formula & space group & case & functional & remark & result \\
\hline
monoclinic HfO2(010) between W(110) electrodes with 5.6 more O per nm² & - & O atom (bonded to 3 Hf at 2.02 to 2.12 Å; 2.2 Å from the defect's centre; 3.8 Å into the monoclinic HfO2(010) from the electrode's outer plane) at an O vacancy (1.9 Å into the monoclinic HfO2(010) from the electrode's outer plane) in a stack & LAK ΔSCF on r²SCAN geometries & atoms' shifts narrowly missed their lab check; one small model of the interface; the oxide's binding energies are probably too high & Fermi-level-referenced O 1s binding energy (calibrated with one measured line) 530.62 eV \\
amorphous Ga$_{2}$O$_{3}$ (a-Ga$_{2}$O$_{3}$) & - & O atom (bonded to 3 Ga; 1.63 Å from the defect) at interstitial H (charge -1; as a hydroxyl; nearest metals Ga at 2.4 Å, Ga at 2.6 Å, Ga at 2.6 Å, Ga at 2.7 Å and Ga at 2.8 Å) & HSE06 on r²SCAN geometries & such values missed their lab check; a learned potential made the glass; metals trap two of the electrons; includes a lasting rearrangement of the glass & ¹⁷O quadrupole coupling C_Q (eQV_zz/h) 5.01 MHz \\
initially clean α-MoO$_{3}$(010) surface after adsorption of 3.1 HBr molecules per nm² & - & reaction HBr(g) → HBr(surface, split or whole), 1.29 nm^2 surface supercell & HSE06//r²SCAN+rVV10 & not checked against measurements; a rebuilt layer, which a real surface needn't reach; the slab may be too thin & ΔE$_{r}$ averaged over coverage from 0 to this value -0.24 eV; coverage-averaged reaction energy, 1.5 nm⁻² → this coverage -0.48 eV \\
freestanding (111)-oriented monoclinic HfO$_{2}$ (P21/c) thin film with a thickness of 6 cation layers & - & La-doped in the top cation layer, 2 La on Hf sites and 1 oxygen vacancy per 49 Å², unpassivated & r²SCAN on r²SCAN+rVV10 geometries & the same calculation in r2SCAN+rVV10 missed its lab check & relative energy of La at this site vs. the film center (negative if more stable here) -1.721 eV per La \\
a-In–Ga–Zn–O with cation ratio In:Ga:Zn = 1:2:1 & - & 36 Ga atoms, defect-free, melt-quenched sample 7 & HSE06 on r²SCAN geometries & such values missed their lab check; a learned potential made the glass & absolute gallium-71 quadrupolar coupling C_Q averaged over all gallium atoms 16.1 MHz; average absolute ⁷¹Ga NQCC (C_Q) across the 20 sites bonded to 4 O atoms 15.6 MHz; average absolute ⁷¹Ga NQCC (C_Q) across the 16 sites bonded to 5 O atoms 16.7 MHz \\
a single Zr adatom on bare NiSi(010), in the setting Pnma, whose b is the shortest axis & - & - & rev-vdW-DF2 & the same calculation in r2SCAN+rVV10 missed its lab check on barriers; the adatom is metastable, as it's lower once it enters or rearranges the surface; it may sink or react before it hops; the thin slab distorts; the surface is metastable, as it has a lower form & adatom migration barrier for hopping in the most favorable direction 1.690 eV \\
α-quartz SiO$_{2}$ & No. 154 & complex of a Cu interstitial defect and a substitutional C impurity at the O site, spin magnetic moments of 1 and 0 μB in charge states 0 and -1, respectively, metastable in charge state -1 & DD-r²SCAN & - & total mass-weighted distortion ΔQ (0/-1) 2.06 amu^½ Å; ΔR$_{max}$ between charge states 0 and -1 0.23 Å \\
Rh(111) (clean surface) & - & C atom (in C2H5N; bonded to 2 H and N, and to Rh of the surface) of the adsorbed product of the step NMe2* → MeN=CH2* + H* (earlier: NMe2 is adsorbed alone), adsorbed at an areal density of 1.01/nm² & RPBE ΔSCF on r²SCAN+rVV10 geometries & not checked against measurements; the product may have lower forms & core-level C 1s binding-energy shift (relative to C bonded to 3 H and N in gaseous HNMe2, after adding the adsorbate-free surface's work function) -2.30 eV \\
amorphous InGaZnO$_{4}$ bearing 6.9 OH groups per square nanometer & - & N atom (in C6H17HfN2O; bonded to 2 C and Hf, and to Ga of the surface) of the adsorbed product of the step O-Hf(NEtMe)3* + H2O → O-Hf(NEtMe)2(OH)* + HNEtMe (earlier: Hf(NEtMe)4 binds at O-H and loses NEtMe as HNEtMe), adsorbed at an areal density of 0.86/nm² & r²SCAN ΔSCF on r²SCAN+rVV10 geometries & not checked against measurements; one small patch, and a learned potential made the glass; the surface is metastable, as it has a lower form; the product may have lower forms & N 1s core-level shift relative to N bonded to 2 C and one Hf in gas-phase Hf(NEtMe)4 0.14 eV; initial-state term ΔE$_{init}$ of the N 1s binding-energy shift from N with 2 C and one Hf as nearest neighbours in Hf(NEtMe)4 vapour 0.96 eV; N 1s final-state shift vs. N bonded to 2 C and Hf in TEMAHf vapor -0.82 eV \\
vacancy of In beside an adatom of H in free-standing monolayer InSe & - & - & r²SCAN+rVV10 with spin–orbit coupling & one charge is never the lowest in HSE06 (negative U); such values missed their lab check & donor level (+/0) above E$_{v}$ -0.10 eV; donor level (+/0) below E$_{c}$ 2.14 eV; (+1/0) transition level referenced to vacuum -6.34 eV \\
freestanding ZrO$_{2}$ membrane with (001) faces and 6 cation layers, derived from the polar oIII polymorph (Pca2_1) & - & polar axis along c, 1×2 supercell (53 Å²) with 2 OH⁻ adsorbed on the positive surface and 2 H⁺ on the negative surface, 1 Zn substituting for Zr and 1 oxygen vacancy, dopants in the outermost cation layer of the negative polar surface & one-shot HSE06 on r²SCAN+rVV10 orbitals and geometries & not checked against measurements & incorporation energy of Zn from wurtzite ZnO, with monoclinic ZrO$_{2}$ as by-product -0.129 eV per Zn \\
Al & No. 225 & random substitution of aluminum by ruthenium, c = 12.0/100 per lattice site & r²SCAN on PBEsol geometries & - & Fermi-level DOS per atom 0.35 states/(eV atom) \\
Si(OH)$_{3}$-NH$_{2}$ + H$_{3}$PO$_{4}$ reaction in water (Si–N bond breaking, silicon nitride cluster model) & - & no additional explicit waters, 1 M etchant, associative pathway & ωB97M-V/SMD//B3LYP-D4 & this method missed its lab check; the change with temperature is unreliable; ωB97M-V's Si-N barriers are far below those from measured etch rates & free energy of activation ΔG$_{act}$ (80 °C, max. rise from reactants or any prior minimum) 20.2 kJ/mol; decadic logarithm of the Eyring–Polanyi rate per bond in s⁻¹ at 80 °C with etchant at 1 mol dm⁻³ 9.9; free energy of activation ΔG$_{act}$ (160 °C, max. rise from reactants or any prior minimum) 17.8 kJ/mol; decadic logarithm of the Eyring–Polanyi rate per bond in s⁻¹ at 160 °C with etchant at 1 mol dm⁻³ 10.8 \\
AlN & - & complex of an Al vacancy and a substitutional Zn impurity at the Al site, net spin moment: 3 μB for charge +1, 2 μB for charge 0 & HSE06 hybrid DFT & the same atoms are lower as another defect; the spin is unsure; may be a broken-symmetry spin state; such energies were too low in their lab check & vertical luminescence energy for conduction-band electron capture, initial defect charge +1 4.34 eV; vertical photoionisation energy for hole release from charge state +1 1.25 eV \\
gas-phase insertion SiH(N(CH3)2)3 + GeH2 → CH3N(CH3)Si(GeH3)(N(CH3)2)N(CH3)CH3 & - & - & transition-state theory with Eckart tunneling on PW6B95-D3(BJ)//ωB97X-D3(BJ) & the same calculation in ωB97M-V missed its lab check on rates; overstated, as the saddle lies below the reactants; may be far slower at low pressure & log₁₀ of the rate coefficient in cm³ molecule⁻¹ s⁻¹ at 100 °C in the high-pressure limit -9.6; log₁₀ of the rate coefficient in cm³ molecule⁻¹ s⁻¹ at 200 °C in the high-pressure limit -10.1; log₁₀ of the rate coefficient in cm³ molecule⁻¹ s⁻¹ at 300 °C in the high-pressure limit -10.8; log₁₀ of the rate coefficient in cm³ molecule⁻¹ s⁻¹ at 400 °C in the high-pressure limit -11.3 \\
gaseous ZrCl3(dmae) & - & name: trichloro(2-dimethylaminoethoxo)zirconium & G0W0@ωB97X-D3(BJ)//ωB97X-D3(BJ) & not checked against measurements & binding energy of the occupied level numbered 19 from the HOMO, degenerate sets counted once 23.7 eV; binding energy of the occupied level numbered 20 from the HOMO, degenerate sets counted once 24.1 eV; binding energy of the occupied level numbered 21 from the HOMO, degenerate sets counted once 24.1 eV; binding energy of the occupied level numbered 22 from the HOMO, degenerate sets counted once 29.6 eV; binding energy of the occupied level numbered 23 from the HOMO, degenerate sets counted once 30.7 eV; binding energy of the occupied level numbered 24 from the HOMO, degenerate sets counted once 38.0 eV \\
(0001)-oriented wurtzite Al$_{0.67}$Sc$_{0.33}$N sandwiched between bottom Mo(110) and top W(110) in short circuit & - & 8 cation planes thick, ordered alloy with zigzag chains of the rarer cation, bcc Mo and bcc W strained to fit the film, abrupt single-domain model, polarized toward the top interface & RPBE on r²SCAN+rVV10 geometries & not checked against measurements & electric field across the film thickness (negative when opposing the polarisation) 2.3 MV/cm \\
additional Cl atom in a-TiSi & - & not ZPE-corrected, mean across cells & RPBE on rescaled r²SCAN geometries & not checked against measurements; a site's energy may be too low, if the glass itself settled; a most stable site has a host atom moved to another place, and a lower one may have been missed; one hop may have a higher saddle; a saddle's energy may be too low, if the glass itself settled; an unconverged hop may be higher; for H in metallic glasses such barriers are mostly above the measured ones; a learned potential made the glass & activation energy for diffusion 2.43 eV \\
amorphous In-Ga-Zn oxide (In:Ga:Zn = 3:1:1) & - & O atom (bonded to 4 In at 2.09 to 2.31 Å), defect-free, quenched sample 7 & HSE06 on r²SCAN geometries & such values missed their lab check; a learned potential made the glass & ¹⁷O quadrupole coupling C_Q (eQV_zz/h) -1.99 MHz \\
F2 adsorbed on hydroxylated monoclinic HfO2(001), with 7.6 bridging OH per nm² & - & coverage 0.95 per nm², intact & r²SCAN+rVV10 & at best metastable, as a reacted form is lower in r2SCAN+rVV10 & adsorbate charge state from Bader charge analysis (net charge, electron gain negative) -0.13 e; E$_{vac}$(after adsorption) − E$_{vac}$(before adsorption) 0.33 eV \\
Ag at the W Σ3 (111) symmetric tilt GB with [1$\bar{1}$0] tilt axis (bcc) & - & most stable interstitial site, solute coverage of 1 atom per 0.70 nm² & r2SCAN meta-GGA & this method missed its lab check & solute segregation energy, referenced to a substitutional site in bulk W (negative values favour segregation) -0.24 eV \\
substitutional Cu on the Si site with added H near the SiO$_{2}$/Si(001) interface & - & in the silicon, 3.6 Å away from interface 1 & TASK & one site in one model; shallow levels aren't counted & charge state of lowest formation energy with E$_{F}$ at the silicon valence band edge 0.00 e; equilibrium charge state at E$_{F}$ = E$_{C}$ in Si -1 e \\
W interstitial in a-In$_{2}$O$_{3}$ & - & charge state q = +6, electron chemical potential at midgap, average over the cells' most stable sites & r2SCAN meta-GGA & not checked against measurements; a learned potential made the glass & E$_{sol}$ vs. bulk W -7.67 eV; solution energy relative to a free tungsten atom -15.60 eV \\
hydroxylated monoclinic ZrO2(-111), with 4.5 bridging OH per nm² & - & N atom (in C7H12HfNO; bonded to 2 C and Hf, and to Zr of the surface) of the adsorbed product of the step O-Hf(C5H5)(NMe2)2* + H2O → O-Hf(C5H5)(NMe2)(OH)* + HNMe2 (earlier: HfCp(NMe2)3 binds at O-H and loses NMe2 as HNMe2), coverage 0.75 per nm² & r²SCAN ΔSCF on r²SCAN+rVV10 geometries & not checked against measurements; the product may have lower forms & N 1s core-level shift (CLS) vs. N bonded to 2 C and Hf in gas-phase CpHf(NMe2)3, averaged over 3 such atoms 0.02 eV; ground-state (initial-state) contribution to the N 1s binding-energy shift relative to N bonded to 2 C and Hf in gaseous HfCp(NMe2)3, averaged over 3 such atoms 1.08 eV; final-state effect in the N 1s core-level binding energy shift with respect to N coordinated to 2 C and Hf in gas-phase (C5H5)Hf(NMe2)3, averaged over 3 such atoms -1.06 eV \\
freestanding ($\bar{1}$11)-oriented monoclinic HfO$_{2}$ (P21/c) thin film with a thickness of 6 cation layers & - & no surface passivation, Dy incorporated on Hf sites of the second cation layer from the top, 2 per 44 Å² cell along with 1 oxygen vacancy & r²SCAN+rVV10 & not checked against measurements; includes a move of the O vacancy to the surface & ΔE$_{sol}$ per Dy, C-type Dy$_{2}$O$_{3}$ → m-HfO$_{2}$ 0.260 eV per Dy; change in the vacuum level difference across the slab relative to the undoped slab (surface closer to the dopants minus surface farther away) -0.39 eV \\
Si2ON2 & Cmc21 & P on Si's site, with the pure elements as reservoirs & HSE06 hybrid DFT & not checked against measurements & charge-state -3 formation energy (E$_{F}$ at the VB maximum) 20.69 eV \\
rutile TiO2 with 1 Sc for Ti and 1 V for Ti in 16 formula units & - & lowest arrangement found, stress-free, space group Cm, the ideal rutile cell's axes a ≤ b, single domain at 0 K and fixed strain & r²SCAN+rVV10 with PBEsol's Born charges and ε∞ & this method missed its lab check; the cell is polar, so this may be a frozen ferroelectric's response; undoped rutile TiO2 comes out much too soft & smallest principal static dielectric constant ε$_{s}$,min 189; second-largest eigenvalue of the total (electronic + ionic) dielectric tensor 245; static dielectric constant κ along the highest-permittivity principal axis 254 \\
near-interface N_O in an a-HfO$_{2}$/a-In$_{3}$GaZn$_{2}$O$_{8}$ stack & - & distance from interface 1 into the amorphous In$_{3}$GaZn$_{2}$O$_{8}$: 0.5 Å & TASK & one site in one model; a metastable level in HSE06; the glass itself may hold the carrier; includes a wider rearrangement of the stack; the same calculation in HSE06 missed its lab check & ε(+3/+2) − E$_{VBM}$, a-In$_{3}$GaZn$_{2}$O$_{8}$ 1.53 eV; ε(+2/+1) − E$_{VBM}$, a-In$_{3}$GaZn$_{2}$O$_{8}$ 0.71 eV \\
initially bare Si(100), with buckled dimers (p(2×2)), then modified (added HBr: 6.8 per nm²) & - & recoil ejection of H from the surface, kick along the outward normal to the H atom, which has 1 H-Si bond to the surface and lies 1.61 Å below the highest atom, 1.18 nm² cell at 0 K & r2SCAN meta-GGA & - & H–Si bond length to the surface before the recoil 1.47 Å; Bader charge on the kicked H atom before the kick -0.59 e \\
In-Ga-O in the amorphous phase (In:Ga at. ratio 1:5) & - & O atom (bonded to 3 Ga; 3.36 Å from the defect) at interstitial H (charge -1; as a hydroxyl; nearest metals Ga at 2.4 Å, Ga at 2.5 Å, In at 2.6 Å, Ga at 3.0 Å and Ga at 3.1 Å) & HSE06 on r²SCAN geometries & such values missed their lab check; a learned potential made the glass; metals trap two of the electrons, and in HSE06 such forms are almost never as stable as charge +1 & ¹⁷O quadrupole coupling C_Q (eQV_zz/h) 4.99 MHz \\
Si-Si scission by HF$_{2}$⁻(aq) (Si model cluster: SiH$_{2}$(SiH$_{3}$)-SiH$_{3}$) & - & no additional explicit waters, 1 M etchant, associative pathway & ωB97M-V/SMD//B3LYP-D4 & this method missed its lab check; with so few waters the separated reactants lie too high, so the etchant seems too reactive & Gibbs free energy of the reactant complex relative to the separated reactants at 25 °C 23.2 kJ/mol; ΔG of TS1 for Si-F bond formation at 25 °C with respect to the separate reactants 69.1 kJ/mol; relative free energy ΔG of the adduct IM1 at 25 °C (separated reactants taken as zero) 51.4 kJ/mol; ΔG(separated reactants → Int2) at 25 °C, with the bond cleaved and a new substituent on the central atom 73.6 kJ/mol; ΔG of the product complex vs. separated reactants (25 °C) -82.6 kJ/mol \\
In-Ga-O in the amorphous phase (In:Ga at. ratio 2:1) & - & O atom (bonded to 3 In; 3.92 Å from the defect) at an O vacancy holding one H (charge -1; as H on metal; the missing O was bonded to 2 In and 1 Ga; nearest metals Ga at 1.5 Å, In at 2.0 Å, In at 2.6 Å, In at 3.2 Å and Ga at 3.2 Å) & r2SCAN meta-GGA & such values missed their lab check; a learned potential made the glass; it may ionize in a larger cell; metals trap two of the electrons, and in HSE06 such forms are almost never as stable as charge +1 & ¹⁷O quadrupole coupling C_Q (eQV_zz/h) 5.80 MHz; asymmetry η$_{Q}$ of the quadrupole coupling tensor 0.31 \\